Calculations on an O atom (bonded to H and C, and to Ru of the surface) of intact adsorbed MeOH on bare RuAl(110) surface (θ = 1.00 nm⁻²) with r2SCAN ΔSCF on r2SCAN+rVV10 geometries (remark: not checked against measurements) yield a core-level O 1s binding-energy shift (relative to O bonded to H and C in gaseous MeOH, after adding the adsorbate-free surface's work function) of -0.98 eV, an initial-state part of the O 1s shift (relative to O bonded to H and C in gaseous MeOH, after adding the adsorbate-free surface's work function) of 2.25 eV and a final-state (screening) part of the O 1s shift (relative to O bonded to H and C in gaseous MeOH, after adding the adsorbate-free surface's work function) of -3.23 eV. Calculations on an O atom (in C2F3O2; bonded to C, and to Si of the surface) of the adsorbed product of the step OH* + CF3COOH → O2CCF3* + H2O on hydroxylated α-cristobalite SiO₂(101) (single silanols, 4.9 OH/nm²) (θ = 0.61 nm⁻²) with HSE06 ΔSCF on r2SCAN+rVV10 geometries (remark: not checked against measurements; the product may have lower forms) yield an O 1s binding energy shift relative to O bonded to C in gas-phase CF₃COOH of 0.07 eV. With r2SCAN ΔSCF, we obtain for an O atom (neighbours In at 2.09 Å (which has 6 O), In at 2.09 Å (5 O), In at 2.23 Å (5 O); 3.59 Å from the defect) at an O vacancy (charge +2; the missing O was bonded to 3 In; nearest metals In at 2.5 Å, In at 2.9 Å, In at 3.2 Å, In at 3.6 Å and In at 3.8 Å) in non-crystalline In₂O₃ (remark: not checked against measurements; a learned potential made the glass; includes a lasting rearrangement of the glass; without the cell's charged background, about 0.2 eV higher per unit of positive charge) a XPS chemical shift ΔEb of the O 1s level relative to its mean in the defect-free film of -0.34 eV. Calculations on an O atom (neighbours Ga at 1.78 Å (which has 4 O), Ga at 1.79 Å (4 O); 3.39 Å from the defect) at interstitial H (charge -1; as H on metal; nearest metals Zn at 1.6 Å, Zn at 1.8 Å, In at 2.7 Å, Zn at 3.2 Å and Zn at 3.6 Å) in InGaZnO₄ quenched into the amorphous state at 270 K ps⁻¹ with r2SCAN ΔSCF (remark: not checked against measurements; a learned potential made the glass; the structure isn't a minimum in HSE06; usually not the lowest form at this charge; without the cell's charged background, about 0.2 eV higher per unit of positive charge) yield a XPS chemical shift ΔEb of the O 1s level relative to its mean in the defect-free film of -0.49 eV. Calculations on a defect pair of silicon at the hafnium position and an interstitial nitrogen atom in monoclinic hafnium oxide (space group P2₁/c) (charge +1, atom: O with 1 N at 1.42 Å and 2 Hf at 2.11 to 2.26 Å, 1.4 Å from the defect) with HSE06 ΔSCF on r2SCAN geometries (remark: such values missed their lab check) yield an O 1s core-level shift relative to the same site in the perfect crystal of 2.12 eV and an O 1s XPS chemical shift vs. the mean of all oxygen sites in the defect-free crystal of 1.86 eV. With HSE06 ΔSCF on r2SCAN geometries, we obtain for an O atom (neighbours In at 2.10 Å (which has 6 O), In at 2.12 Å (5 O), In at 2.14 Å (6 O)) in amorphous In-Ga-Zn oxide (In:Ga:Zn = 3:1:1) (defect-free, quenched sample 3) (remark: not checked against measurements; a learned potential made the glass) a XPS chemical shift ΔEb of the O 1s level relative to its mean in the defect-free film of -0.36 eV. With LAK ΔSCF on r2SCAN geometries, we obtain for an O atom (neighbours Zn at 1.88 Å (which has 4 O), In at 2.07 Å (5 O), In at 2.13 Å (5 O); 2.49 Å from the defect) at interstitial H (charge -1; as H on metal; nearest metals Zn at 1.6 Å, In at 2.1 Å, In at 3.1 Å, In at 3.6 Å and Zn at 3.6 Å) in a-InZnO (In:Zn = 2:1) (remark: not checked against measurements; a learned potential made the glass; usually not the lowest form at this charge; without the cell's charged background, about 0.2 eV higher per unit of positive charge) a XPS chemical shift ΔEb of the O 1s level relative to its mean in the defect-free film of -0.39 eV. With r2SCAN ΔSCF on HSE06 geometries, we obtain for an O atom (bonded to 1 Al at 1.85 Å and 3 Zr at 2.07 to 2.52 Å; 0.6 Å into the amorphous ZrO2 from the interface) in a stack of amorphous Al₂O₃ with an amorphous ZrO₂ overlayer (remark: atoms' shifts narrowly missed their lab check; one small model of the interface) a ΔEB(O 1s) referenced to the average line position inside the a-ZrO₂ layer of 0.56 eV. Calculations on the O atom (of those within 4 Å) whose 1s level changes most at an O vacancy holding one H (charge +1) in amorphous In-Ga-Zn oxide (In:Ga:Zn = 1:2:1) with LAK ΔSCF on r2SCAN geometries (remark: not checked against measurements; a learned potential made the glass; without the cell's charged background, about 0.2 eV higher per unit of positive charge; some sites include a lasting rearrangement of the glass) yield an average O 1s binding energy shift of 12 sites with respect to the O average in the defect-free film of 0.20 eV, an O 1s chemical shift with respect to the average O 1s binding energy in the defect-free film, lowest of 12 sites of -0.14 eV and a ΔBE(O 1s) relative to the O mean in the defect-free film (max of 12 sites) of 0.94 eV. With r2SCAN ΔSCF, we obtain for an O atom (of a hydroxyl; neighbours Zn at 2.05 Å (which has 4 O), Zn at 2.05 Å (4 O), Zn at 2.15 Å (4 O); H at 0.987 Å; 0.99 Å from the defect) at interstitial H (charge +1; as a hydroxyl; nearest metals Zn at 2.5 Å, Zn at 2.5 Å, Zn at 2.6 Å, Zn at 2.7 Å and Ga at 3.2 Å) in amorphous In-Ga-Zn-O (In:Ga:Zn = 1:1:4) (remark: a learned potential made the glass; without the cell's charged background, about 0.2 eV higher per unit of positive charge) a XPS chemical shift ΔEb of the O 1s level relative to its mean in the defect-free film of 1.65 eV. With HSE06 ΔSCF on r2SCAN geometries, we obtain for an O atom (neighbours Ga at 1.86 Å (which has 4 O), Ga at 1.91 Å (5 O), In at 2.14 Å (5 O); 2.58 Å from the defect) at interstitial H (charge -1; as H on metal; nearest metals In at 1.8 Å, Ga at 2.1 Å, In at 2.3 Å, Ga at 3.3 Å and In at 3.4 Å) in a-InGaO (In:Ga = 1:1) (remark: not checked against measurements; a learned potential made the glass; usually not the lowest form at this charge; without the cell's charged background, about 0.2 eV higher per unit of positive charge) a XPS chemical shift ΔEb of the O 1s level relative to its mean in the defect-free film of -0.71 eV. With PBEsol ΔSCF on r2SCAN+rVV10 geometries, we obtain for an O atom (bonded to H and C; donating 2 H bonds to O) of intact adsorbed acetylacetone (enol) on Ru(0001)-(2×2) with 0.25 ML of O in hcp sites (θ = 0.99 nm⁻²) (remark: not checked against measurements) a core-level O 1s binding-energy shift (relative to O bonded to H and C in gaseous Hacac, after adding the adsorbate-free surface's work function) of -0.34 eV. With r2SCAN ΔSCF, we obtain for a defect pair of a germanium vacancy and an interstitial hydrogen atom in α-quartz germanium dioxide (space group P3₁21) (charge -1, atom: O with 1 H at 1.02 Å and 1 Ge at 1.72 Å, 1.0 Å from the defect) (remark: such values missed their lab check) an O 1s XPS chemical shift relative to the defect-free host of -1.39 eV, an initial-state term of ΔEB(O 1s) (defective minus perfect crystal) of -1.69 eV and a final-state relaxation contribution to the O 1s BE shift from the perfect-lattice value of 0.30 eV. Calculations on an O atom (bonded to 1 Si at 1.56 Å and 1 Hf at 2.01 Å with an angle of 126°; 0.1 Å into the amorphous HfO2 from the SiO2/HfO2 interface nearest the channel's upper face) in a stack of HfO₂/SiO₂/strained-Si₀.₇₅Ge₀.₂₅(001) stack (Si in-plane lattice parameter) with HSE06 ΔSCF (remark: atoms' shifts narrowly missed their lab check; one small model of the interface; the alloy is an ordered stand-in; includes this model's interface dipole) yield an O 1s photoelectron peak shift in binding energy, zeroed at the mean line within the amorphous SiO₂ film on the channel's upper side of -1.58 eV. Calculations on an O atom (bonded to 2 Si at 1.62 to 1.64 Å with an angle of 145°; 3.4 Å from the defect's centre; 1.4 Å into the amorphous SiO2 from the interface) at a Si dangling bond (backed by three Si, a model of the Pb1 centre) (charge 0; spin moment 1 μB; 1.1 Å into the Si from the interface) in a stack of SiO2 on Si(001) (model 2) with PBEsol ΔSCF on HSE06 geometries (remark: atoms' shifts narrowly missed their lab check; one small model of the interface; the mean of any spin-split line) yield an O 1s XPS peak shift toward higher binding energy from the average position inside the amorphous SiO₂ before the defect is introduced of -0.37 eV. With RPBE ΔSCF on r2SCAN+rVV10 geometries, we obtain for an O atom (bonded to H and C) of intact adsorbed acetic acid on clean Cu(111) (θ = 1.14 nm⁻²) (remark: not checked against measurements) an O 1s core-electron binding energy shift (ΔCEBE) from the O with bonded neighbours H and C in AcOH vapour, once the pre-adsorption work function is added to the surface value of -1.96 eV. With HSE06 ΔSCF on r2SCAN+rVV10 geometries, we obtain for an O atom (in C5H7O2; bonded to C, and to Ga of the surface; one of 2 alike) of reacted acetylacetone (enol) (split into C5H7O2 (on Ga) and H (on O)) on bare β-Ga₂O₃ (010) surface (θ = 0.73 nm⁻²) (remark: not checked against measurements; the surface is metastable, as it has a lower form; other products may be lower) an O 1s CLS w.r.t. the C-bound O site of gas-phase H(acac) of 1.10 eV. Calculations on an O atom (neighbours Zn at 1.95 Å (which has 4 O), Zn at 2.12 Å (4 O), In at 2.13 Å (5 O), In at 2.15 Å (5 O)) in amorphous In-Zn oxide (In:Zn = 1:3) (defect-free, quenched sample 3) with r2SCAN ΔSCF (remark: not checked against measurements; a learned potential made the glass) yield a XPS chemical shift ΔEb of the O 1s level relative to its mean in the defect-free film of -0.04 eV. With LAK ΔSCF on r2SCAN geometries, we obtain for the O atom (of those within 4 Å) whose 1s level changes most at interstitial H (charge -1) in a-InZnO (In:Zn = 1:5) (remark: not checked against measurements; a learned potential made the glass; without the cell's charged background, about 0.2 eV higher per unit of positive charge; most sites probably have a lower form) an average O 1s binding energy shift of 8 sites with respect to the O average in the defect-free film of -0.14 eV, an O 1s chemical shift with respect to the average O 1s binding energy in the defect-free film, lowest of 8 sites of -0.51 eV and a ΔBE(O 1s) relative to the O mean in the defect-free film (max of 8 sites) of 0.40 eV. With HSE06 ΔSCF on r2SCAN+rVV10 geometries, we obtain for an O atom (in C2F3O2; bonded to C, and to Zn of the surface; one of 2 alike) of the adsorbed product of the step OH* + CF3COOH → O2CCF3* + H2O on hydroxyl-terminated wurtzite ZnO(0001) with bridging OH at a surface density of 5.6 nm⁻² (θ = 0.92 nm⁻²) (remark: not checked against measurements; the slab has an unscreened polarization field; the product may have lower forms) an O 1s binding energy shift relative to O bonded to C in gas-phase CF₃COOH of -3.79 eV. With RPBE ΔSCF on r2SCAN+rVV10 geometries, we obtain for an O atom (bonded to H and C, and to Co of the surface) of intact adsorbed MeOH on bare Co(0001) (coverage 1.19 per nm²) (remark: not checked against measurements) a core-level O 1s binding-energy shift (relative to O bonded to H and C in gaseous MeOH, after adding the adsorbate-free surface's work function) of -1.18 eV. With HSE06 ΔSCF on r2SCAN geometries, we obtain for the O atom (of those within 4 Å) whose 1s level changes most at an O vacancy (charge 0) in amorphous In-Ga-Zn oxide (In:Ga:Zn = 1:3:2) (remark: not checked against measurements; a learned potential made the glass) an average O 1s BE shift for the 3 sites with 1 In and 2 Ga nearest neighbors (vs. the O mean in the defect-free film) of 0.40 eV and an O 1s ⟨ΔEb⟩ over the 3 sites with bonds to 1 In, 2 Ga and 1 Zn (zero at the mean O binding energy of the film without defects) of 0.51 eV. Calculations on an O atom (neighbours Zn at 1.96 Å (which has 4 O), In at 2.08 Å (6 O), In at 2.17 Å (5 O), Zn at 2.31 Å (5 O); 2.68 Å from the defect) at an O vacancy (charge 0; the missing O was bonded to 2 In and 1 Zn; nearest metals In at 1.7 Å, Zn at 1.7 Å, In at 1.8 Å, Zn at 3.4 Å and Zn at 3.5 Å) in a-InZnO (In:Zn = 1:1) with LAK ΔSCF on r2SCAN geometries (remark: not checked against measurements; a learned potential made the glass) yield a XPS chemical shift ΔEb of the O 1s level relative to its mean in the defect-free film of -0.37 eV. With r2SCAN ΔSCF on HSE06 geometries, we obtain for the mean line of the regular O atoms inside the amorphous SiO2 in a stack of amorphous SiO2 on rutile SnO2(101) (remark: one small model of the interface; includes this model's interface dipole) a core-level O 1s binding-energy shift (relative to the mean line inside the rutile SnO2) of 1.10 eV.